Computed values

According to DFT (r2SCAN), the (010) facet of In2Ca2SrGe in Cmcm (17.5 Å film) has a density of states within about 0.2 eV of the Fermi level of 0.383 states/eV per atom.

At the DFT (PBEsol) level, strontium pyrotantalate (Sr2Ta2O7) in C2/m shows an electron effective mass of 2.03 m_e.